Computed values

| compound | symmetry | system | functional | remark | relative energy vs. the Cm ordering with 44% heteroatomic pairs [meV atom⁻¹] |
|---|---|---|---|---|---|
| In4Se5S3 | Cm | Cm order with 33% unlike pairs | vdW-DF2 | doubtful: it includes the strain energy of another functional's geometry | -0.055 |